Calculated properties

crystal	symmetry	method	energy of formation [eV/atom]
InSc₂Se	R3̄m, #166	DFT-PBEsol	-1.05